At the optB88-vdW level, TiSi3O8 in P2/m, monoclinic ((001) plane strained biaxially by +1%) shows a volume of 9 Å³ per atom.

At the PBEsol level, Sc4InGaC2 in R-3m, rhombohedral shows a formation energy of -0.6 eV per atom.

According to PBEsol, V5Co7 in C2/m has a mean distance from the Co site to its 12 nearest neighbours of 2.491 Å.

At the PBEsol level, SrCO3 in R32 shows a theoretical smallest direct gap of 4.758 eV.

According to r2SCAN, LiZnGe in P6_3/mmc, hexagonal has a bulk modulus of 56 GPa.

According to HSE06+BSE, CsAlSe2 in Immm (at 8 GPa) has a reflectance at 589 nm of 17.03 % and a refractive index at 589 nm of 2.405.

At the rev-vdW-DF2 level, GePbC2 in P3m1, trigonal (2 GPa) shows a density of states within about 0.4 eV of the Fermi level of 0.127 states/eV per atom.

According to PET-MAD-S 1.6 (machine-learned potential), Zr2PbP in P6_3/mmc, hexagonal ((10-10) plane strained biaxially by -0.5%) has a volume of 22 Å³ per atom.